Simulation summary

With DFT-PBEsol, we obtain for Ga1 Mn1 Si1 (space group Pnma) a formation energy of -0.3 eV per atom.
Calculations on HfPtNi4 (space group F-43m) with MS1 (remark: doubtful: it includes the strain energy of another functional's geometry) yield a formation energy of -0.5 eV per atom.
With DFT-HSE06, we obtain for Nb2 Ta1 Te8 W1 (space group Imm2) (remark: doubtful: it includes the strain energy of another functional's geometry) a formation energy of -0.4 eV per atom.
With DFT-r2SCAN, we obtain for B3 Cr2 Y2 (space group C2/m) a formation energy of -0.1 eV per atom.